{"formula": "amorphous oxide with a metal composition of In:Ga:Zn = 2:1:2", "case": "O atom (neighbours Ga at 1.85 Å (which has 5 O), Zn at 1.97 Å (4 O), In at 2.20 Å (6 O), In at 2.58 Å (6 O)), defect-free quenched configuration #6", "xc": "r2SCAN", "remark": "not checked against measurements; a learned potential made the glass", "initial-state O 1s binding-energy shift (relative to its element's mean in the defect-free film) [eV]": -0.47}
{"formula": "amorphous oxide with a metal composition of In:Ga:Zn = 3:1:2", "case": "O atom (bonded to 3 In and 1 Zn; 3.70 Å from the defect) at interstitial H (charge -1; as a hydroxyl; nearest metals Ga at 2.6 Å, In at 2.7 Å, In at 2.7 Å, Zn at 2.8 Å and Zn at 2.8 Å)", "xc": "r2SCAN", "remark": "not checked against measurements; a learned potential made the glass; metals trap two of the electrons, and in HSE06 such forms are almost never as stable as charge +1; includes a lasting rearrangement of the glass; without the cell's charged background, about 0.2 eV higher per unit of positive charge; with the core hole its sign may differ", "initial-state O 1s binding-energy shift (relative to its element's mean in the defect-free film) [eV]": 0.23, "initial-state O 1s binding-energy shift (relative to the same atom without the defect) [eV]": -0.06}
{"formula": "amorphous In-Zn oxide (In:Zn = 2:1)", "case": "O atom (bonded to 2 In and 1 Zn; to 3 In and 1 Zn without the defect; 3.45 Å from the defect) at an O vacancy holding two H (charge +2; as one H on metal and a hydroxyl; the missing O was bonded to 4 In; nearest metals In at 1.9 Å, In at 2.4 Å, In at 2.5 Å, In at 2.9 Å and Zn at 3.5 Å)", "xc": "r2SCAN", "remark": "not checked against measurements; a learned potential made the glass; without the cell's charged background, about 0.2 eV higher per unit of positive charge; with the core hole its sign may differ", "initial-state O 1s binding-energy shift (relative to its element's mean in the defect-free film) [eV]": 0.09, "initial-state O 1s binding-energy shift (relative to the same atom without the defect) [eV]": 0.18}
{"formula": "gallium zinc oxide (amorphous, 1 Ga per 5 Zn)", "case": "O atom (bonded to 4 Zn; 3.05 Å from the defect) at an O vacancy holding two H (charge +2; as one H on metal and a hydroxyl; the missing O was bonded to 4 Zn; nearest metals Zn at 1.9 Å, Zn at 1.9 Å, Zn at 2.3 Å, Zn at 2.9 Å and Zn at 3.1 Å)", "xc": "r2SCAN", "remark": "not checked against measurements; a learned potential made the glass; without the cell's charged background, about 0.2 eV higher per unit of positive charge; with the core hole its sign may differ", "initial-state O 1s binding-energy shift (relative to its element's mean in the defect-free film) [eV]": 0.14, "initial-state O 1s binding-energy shift (relative to the same atom without the defect) [eV]": 0.11}
{"formula": "amorphous In-Ga-Zn oxide (In:Ga:Zn = 2:3:1)", "case": "O atom (neighbours Ga at 1.87 Å (which has 4 O), Ga at 1.94 Å (5 O), In at 2.29 Å (6 O)), defect-free, quenched sample 5", "xc": "r2SCAN", "remark": "not checked against measurements; a learned potential made the glass", "initial-state O 1s binding-energy shift (relative to its element's mean in the defect-free film) [eV]": -0.14}
{"formula": "gallium zinc oxide (amorphous, 1 Ga per 1 Zn)", "case": "O atom (bonded to 2 Ga and 2 Zn; 3.21 Å from the defect) at an O vacancy (charge +2; the missing O was bonded to 1 Ga and 2 Zn; nearest metals Ga at 2.3 Å, Zn at 2.4 Å, Zn at 2.9 Å, Ga at 2.9 Å and Ga at 3.1 Å)", "xc": "r2SCAN", "remark": "not checked against measurements; a learned potential made the glass; without the cell's charged background, about 0.2 eV higher per unit of positive charge; with the core hole its sign may differ", "initial-state O 1s binding-energy shift (relative to its element's mean in the defect-free film) [eV]": 0.81, "initial-state O 1s binding-energy shift (relative to the same atom without the defect) [eV]": 0.35}
{"formula": "amorphous oxide with a metal composition of In:Ga:Zn = 5:1:6", "case": "O atom (bonded to 1 In and 2 Zn; 2.65 Å from the defect) at an O vacancy holding one H (charge -1; as H on metal; the missing O was bonded to 2 In and 1 Ga; nearest metals Ga at 1.6 Å, In at 1.7 Å, In at 2.4 Å, Zn at 3.3 Å and Zn at 3.7 Å)", "xc": "r2SCAN", "remark": "not checked against measurements; a learned potential made the glass; it may ionize in a larger cell; metals trap two of the electrons, and in HSE06 such forms are almost never as stable as charge +1; without the cell's charged background, about 0.2 eV higher per unit of positive charge; with the core hole its sign may differ", "initial-state O 1s binding-energy shift (relative to its element's mean in the defect-free film) [eV]": -0.02, "initial-state O 1s binding-energy shift (relative to the same atom without the defect) [eV]": -0.18}
{"formula": "indium gallium oxide (amorphous, 2 In per 1 Ga)", "case": "O atom (bonded to 3 In and 1 Ga; 3.97 Å from the defect) at an O vacancy holding two H (charge 0; as two H on metals; the missing O was bonded to 2 In and 2 Ga; nearest metals In at 1.9 Å, Ga at 2.1 Å, In at 2.1 Å, Ga at 2.9 Å and Ga at 3.4 Å)", "xc": "r2SCAN", "remark": "not checked against measurements; a learned potential made the glass; includes a lasting rearrangement of the glass; with the core hole its sign may differ", "initial-state O 1s binding-energy shift (relative to its element's mean in the defect-free film) [eV]": 0.10, "initial-state O 1s binding-energy shift (relative to the same atom without the defect) [eV]": -0.23}